Calculated properties

## tetragonal strontium titanium oxide, technetium substitutional on titanium, charge +1, spin 1, about C1 symmetry, nucleus: Tc with 6 O at 1.89 to 2.01 Å, part of the defect and with the most spin
HSE06 results
remark: not checked against measurements; some of the distortion may be the host's own
eQV_zz/h for the technetium-99 nucleus: 24.9 MHz
asymmetry parameter of the electric-field-gradient (EFG) tensor: 0.01